DFT results

[PBEsol] VCoSi (No. 216), +3% biaxial strain in the (001) plane, other dimensions held (remark: doubtful): orientationally averaged electronic relative permittivity εr,∞ = 28.75, directionally averaged long-wavelength refractive index = 5.361
[rev-vdW-DF2] GeBi3SbS7 (No. 156), -3% biaxial strain in the (0001) plane, other dimensions held: effective mass of electrons = 0.21 m_0
[PBEsol] rock-salt ZrN (Fm-3m) (remark: without LO-TO splitting): ω_max(Γ) = 501 cm^-1
[PBEsol] β-tridymite silica (No. 194), -2.4% biaxial strain in the (0001) plane: lattice parameter a = 5.133 Å, c lattice constant = 8.743 Å, density ρ = 2.001 g/cm3, mean nearest-neighbor separation = 1.593 Å, minimum first-shell coordination distance d_min of Si = 1.590 Å, longest Si–neighbour distance in the first coordination sphere = 1.608 Å; vs experimental value: unstrained SiO2 (high tridymite, P63/mmc): density = 2.2 g/cm³ (given as specific gravity); unstrained SiO2 (α-tridymite, P63/mmc): a = 5.01, c = 8.18 Å (hexagonal cell)
[PBEsol] La3ScO6 (R-3): calculated band gap = 3.91 eV
[MACE-MPA-0 (machine-learned potential)] LaScNiO4 (No. 107) (remark: without LO-TO splitting): ω_max(Γ) = 690 cm^-1
[HSE06@PBE] Ga2Al2AsP3 (No. 42), +2% uniaxial strain along [010], other dimensions held: calculated smallest direct gap = 2.062 eV
[PET-OMat-S (machine-learned potential)] CoNi4Si10 (No. 139), +2% biaxial strain in the (001) plane: atomic volume = 13.3 Å^3/atom